GGA-PBEsol run on MgTaRu₂ (space group Fm3̄m, #225) finished: N(E) within ~0.4 eV of EF = 0.725 states/eV per atom
DFT-LDA run on TiWSi (space group Pnma, #62) finished: N(E) within ~0.4 eV of EF = 0.485 states/eV per atom
GGA-PBEsol run on Pb₂CdSe₂Te (space group Immm, #71), neutral Se_Cd defect, calculated in a cell of 30 atoms finished: N(E) within ~0.4 eV of EF = 0.137 states/eV per atom
HSE06 hybrid DFT run on BaLaMn₂S₅ (space group P4/mmm, #123), neutral S_Mn defect, calculated in a cell of 36 atoms (remark: not the ground state) finished: N(E) within ~0.4 eV of EF = 0.166 states/eV per atom, spin polarization around the Fermi energy = 82.21 %, total spin magnetic moment of the cell = 27 Bohr magnetons, largest single-site spin moment (m_max) = 4.185 Bohr magnetons
r2SCAN meta-GGA run on TiRuRhZn (space group P4mm, #99), neutral V_Ti defect, calculated in a cell of 32 atoms finished: N(E) within ~0.4 eV of EF = 0.646 states/eV per atom
GGA-PBEsol run on ZrCrNi₄ (space group F4̄3m, #216) (remark: not the ground state) finished: N(E) within ~0.4 eV of EF = 1.055 states/eV per atom, spin polarization around the Fermi energy = 11.64 %, largest single-site spin moment (m_max) = 3.247 Bohr magnetons
GGA-PBEsol run on TiRh₆Al₅ (space group Cmmm, #65) finished: N(E) within ~0.4 eV of EF = 0.479 states/eV per atom, G_Hill = 82.72 GPa, E_VRH = 219.7 GPa, polycrystalline Poisson's ratio ν (Hill average) = 0.328, aggregate compressional wave velocity VP = 6.245 km/s, polycrystalline transverse sound velocity = 3.161 km/s
HSE06 hybrid DFT run on Pd₃Pb₂Te₂ (space group Pmmn, #59), Pt_Pd defect (9-fold site), on 1 of 12 sublattice sites finished: N(E) within ~0.4 eV of EF = 0.241 states/eV per atom
GGA-PBEsol run on B2 IrAl (space group Pm-3m), Co substituting for Ir, 1 in 16 finished: N(E) within ~0.4 eV of EF = 0.268 states/eV per atom, spin polarization around the Fermi energy = 12.53 %, total spin magnetic moment of the cell = 1.143 Bohr magnetons, largest single-site spin moment (m_max) = 0.803 Bohr magnetons
AM05 run on MgTaRh2 (space group P4/mmm) finished: N(E) within ~0.4 eV of EF = 0.724 states/eV per atom
PBEsol+SOC run on UAuSb₂ (space group P4/nmm, #129), neutral V_U defect, calculated in a cell of 32 atoms finished: N(E) within ~0.4 eV of EF = 1.354 states/eV per atom, total spin magnetic moment of the cell = 2.676 Bohr magnetons, largest single-site spin moment (m_max) = 1.649 Bohr magnetons, maximum absolute local orbital moment = 2.332 Bohr magnetons
MS1 run on ZrTi3N4 (space group I4/mmm) finished: N(E) within ~0.4 eV of EF = 0.421 states/eV per atom